Compound, Space group, Case, Method, Calculated bandgap [eV], observed
In2CuAgTe4, "I-42m, tetragonal", +2% (001) biaxial strain, HSE06, 0.59, -
ordered Ba0.8Ca0.2Te, "R-3m, rhombohedral", at the lattice parameters of Ba4SrTe5, rev-vdW-DF2, 1.55, -
InGa2BSb3P, Cm, +1% biaxial strain in the (010) plane, r2SCAN+D3(BJ)-ATM, 0.00, -
NiAuO2, "R-3m, rhombohedral", -, HSE06, 0.00, -
Ni2Pt7, "P-31m, trigonal", -, HSEsol, 0.00, -
GaCdAsS, "R3m, rhombohedral", -1% (0001) biaxial strain, rSCAN, 1.02, -
In3AlPAs3, R3m, +3% uniaxial strain along [1-100], HISS, 1.33, -
RuTaWV, "F-43m, cubic", -, PBEsol+DMFT, 0.00, -
NaKAsH, "P3m1, trigonal", -, HSE06, 1.45, -
Cu7Ag, "P4/mmm, tetragonal", -, HSE06, 0.00, -
VCa2O4, "I4/mmm, tetragonal", -, r2SCAN+rVV10, 0.00, -
La2Mg3Ba, "P4/mmm, tetragonal", -, HISS, 0.00, -
Ni2BaSi, "R-3m, rhombohedral", -, HSE06, 0.00, -
ordered MgS0.25Te0.75, "R3m, rhombohedral", -, HSE06, 2.66, -
Zr2SrKO6, "P4/mmm, tetragonal", -, OFR2, 0.00, -
Mn3AuN, P-4m2, -, HSE06, 0.00, -
Gd2CN2O2, "P-3m1, trigonal", -, DD-RSH-CAM, 5.83, -
Ga3AlAs3Bi, "R3m, rhombohedral", -, HISS+SOC, 0.00, -
SnLaN, "P4/nmm, tetragonal", -, HISS+SOC, 0.00, -
orthorhombic SnAg3, -, "+1.5% [010] uniaxial strain, lateral dimensions fixed", TM, 0.00, "unstrained SnAg3 (Pmmn): band gap = 0 eV (a metal, no gap)"
TiMoS4, Pm, -, HSE06+D3(BJ), 0.00, -
NbSi5C6, "P3m1, trigonal", -, r2SCAN+SOC, 0.00, -
V4PdZn, P4/mmm, -, r2SCAN, 0.00, -
FeMnNb4Ta4, "Cmmm, orthorhombic", uniaxially strained by +0.8% along [010], r2SCAN, 0.00, -